- RuOS in No. 31: SevenNet-l3i5 (machine-learned potential) Hill shear modulus 39.27 GPa, VRH-averaged elastic modulus E 112.1 GPa, Poisson's ratio (Hill) 0.427, polycrystalline longitudinal elastic wave velocity v_l 7.037 km s⁻¹, polycrystalline shear wave velocity 2.504 km s⁻¹, θ_D from the mean sound velocity 358.6 K
- ZrCs4GeCl12 in No. 166: PET-OMat-S (machine-learned potential) Hill shear modulus 4.07 GPa, VRH-averaged elastic modulus E 10.58 GPa, elastic stiffness c11 14.02 GPa, elastic stiffness c12 5.88 GPa, elastic stiffness c13 5.67 GPa, elastic stiffness c33 16.06 GPa
- Pd3FeB4 in No. 6: PET-OMat-S (machine-learned potential) Hill shear modulus 65.52 GPa, VRH-averaged elastic modulus E 176.8 GPa
- ordered In0.5Ga0.5S in No. 187: SevenNet-l3i5+D3(BJ) (machine-learned potential) Hill shear modulus 12.86 GPa, VRH-averaged elastic modulus E 34.42 GPa, elastic stiffness c11 75.21 GPa, elastic stiffness c12 33.05 GPa, elastic stiffness c13 15.91 GPa, elastic stiffness c33 50.63 GPa
- CO2 in No. 227: MACE-MPA-0+D3(BJ) (machine-learned potential) Hill shear modulus 155.8 GPa, VRH-averaged elastic modulus E 397.8 GPa, elastic stiffness c11 424.6 GPa, elastic stiffness c12 232.4 GPa, elastic stiffness c44 215.5 GPa [measured: CO2 (solid, Pa-3): Young's modulus = 13.12 GPa (80 K)]
- NiPtFe2 in No. 139: EAM (force field) Hill shear modulus 45.18 GPa, VRH-averaged elastic modulus E 124.7 GPa, elastic stiffness c11 187.0 GPa, elastic stiffness c12 164.2 GPa, elastic stiffness c13 162.5 GPa, elastic stiffness c33 213.8 GPa
- GaScP2 in No. 166: PET-MAD-S 1.6 (machine-learned potential) Hill shear modulus 26.81 GPa, VRH-averaged elastic modulus E 73.90 GPa, elastic stiffness c11 159.0 GPa, elastic stiffness c12 72.86 GPa, elastic stiffness c13 67.07 GPa, elastic stiffness c33 180.9 GPa
- ordered HgSe0.25Te0.75 in No. 115: MACE-MPA-0 (machine-learned potential) Hill shear modulus 14.00 GPa, VRH-averaged elastic modulus E 37.32 GPa, elastic stiffness c11 61.09 GPa, elastic stiffness c12 19.30 GPa, elastic stiffness c13 31.93 GPa, elastic stiffness c33 46.79 GPa
- ordered In0.2Ga0.4Al0.4P in No. 8: PET-MAD-S 1.6+D3(BJ) (machine-learned potential) Hill shear modulus 44.72 GPa, VRH-averaged elastic modulus E 112.7 GPa, Poisson's ratio (Hill) 0.261, Vickers hardness (empirical model) 6.753 GPa, polycrystalline longitudinal elastic wave velocity v_l 6.146 km s⁻¹, polycrystalline shear wave velocity 3.498 km s⁻¹
- TiNbCAl in No. 160: PET-MAD-S 1.6 (machine-learned potential) Hill shear modulus 100.8 GPa, VRH-averaged elastic modulus E 248.2 GPa, elastic stiffness c11 311.5 GPa, elastic stiffness c12 65.77 GPa, elastic stiffness c13 95.36 GPa, elastic stiffness c33 246.9 GPa
- ordered Ba0.5Ca0.5Al4 in No. 12: PET-OMAD-S (machine-learned potential) (remark: doubtful) Hill shear modulus 14.30 GPa, VRH-averaged elastic modulus E 39.32 GPa, Poisson's ratio (Hill) 0.375, polycrystalline longitudinal elastic wave velocity v_l 4.891 km s⁻¹, polycrystalline shear wave velocity 2.188 km s⁻¹, θ_D from the mean sound velocity 262.8 K
- Pt3PdFe3 in R3: EAM (force field) Hill shear modulus 55.08 GPa, VRH-averaged elastic modulus E 152.8 GPa, elastic stiffness c11 325.9 GPa, elastic stiffness c12 186.8 GPa, elastic stiffness c13 162.7 GPa, elastic stiffness c33 345.8 GPa